DFT-HSE06 gives MgCdTe$_2$ (space group #38) (+3% uniaxial strain along [010], other dimensions held) a calculated energy band gap of 2.1 eV.
HSE12s predicts that NiAu$_7$ (space group #139) has a calculated energy band gap of 0.0 eV.
DFT-r2SCAN predicts that CaMn$_2$P$_2$ (space group #139) (spins alternating (001) planes) has a calculated energy band gap of 0.0 eV.
r2SCAN+D3(BJ) predicts that Ag$_2$TeCl$_6$ (space group #148) has a calculated energy band gap of 2.7 eV.
mTASK predicts that KBe$_2$F$_5$ (space group #5) (-1% uniaxial strain along [001]) has a calculated energy band gap of 12.7 eV.
rev-vdW-DF2 gives Nb2C (space group P-3m1) a calculated energy band gap of 0.0 eV. Measurements on NbC0.5 (alloy, orthorhombic) find a band gap of 0 eV (a metal, no gap).
r2SCAN0 gives W2Mo2S2Te5Se (space group Cm) a calculated energy band gap of 2.1 eV.
HSEsol predicts that GeSe (space group #194) has a calculated energy band gap of 0.0 eV. Measurements on GeSe (Pnma) find a band gap of 1.08 eV (indirect).
DFT-HSE06 predicts that W$_2$Ru$_2$Cu$_3$Ni (space group #8) has a calculated energy band gap of 0.0 eV.
DFT-PBEsol predicts that FeMnSb2O8 (space group Cmmm) has a calculated energy band gap of 0.0 eV.
DFT-r2SCAN predicts that PbSn$_2$Se$_3$ (space group #71) has a calculated energy band gap of 0.0 eV.
DFT-HSE06 predicts that TiNb$_2$Cd (space group #131) has a calculated energy band gap of 0.0 eV.
PBE0-1/3 predicts that C$_2$H$_2$Cl$_4$ (space group #14) has a calculated energy band gap of 8.3 eV.
DD-r2SCANH predicts that YGaI$_2$Cl$_2$ (space group #2) (-2% biaxial strain in the (001) plane) has a calculated energy band gap of 3.3 eV.
DFT-PBEsol predicts that Ba$_2$TaPbO$_6$ (space group #123) has a calculated energy band gap of 0.0 eV.
r2SCAN+rVV10 predicts that TiNi$_2$Zn$_3$ (space group #123) has a calculated energy band gap of 0.0 eV.